Computed values

compound, symmetry, case, theory, remark, formation enthalpy [eV]
Pt2Ta, Immm, "V_Ta⁰, 27-atom cell, Ta-rich", r2SCAN+SOC, -, 3.49
Mo5Ta2, R-3m, "V_Mo⁰ (next to 2 Mo and 6 Ta), 28-atom cell, Ta-rich", HSE06 hybrid DFT, doubtful: it includes the strain energy of another functional's geometry, 3.93
Ni5CoS8, I-4m2, "V_S⁰ (next to 4 Ni), 28-atom cell, from the pure elements", GGA-PBEsol, -, 1.68
RhPd8, I4/mmm, "neutral Pd vacancy (next to 11 Pd and 1 Rh), 27-atom cell, Rh-rich", r2SCAN+SOC, doubtful: it includes the strain energy of another functional's geometry, 1.38
SrBaNCl, R3m, "V_Sr⁰, 28-atom cell, from the pure elements", r2SCAN+D3(BJ), -, 4.42
KBaSb, P31m, "neutral Ba vacancy, 27-atom cell, from the pure elements", DFT-LDA, doubtful: it includes the strain energy of another functional's geometry, 2.95
TiNbWN3, P3m1, "neutral N vacancy (next to 3 Nb and 3 W), 24-atom cell, from the pure elements", r2SCAN meta-GGA, -, 3.94
Ga4NP2As, P3m1, "V_As⁰, 32-atom cell, from the pure elements", r2SCAN+D3(BJ)-ATM, -, 2.77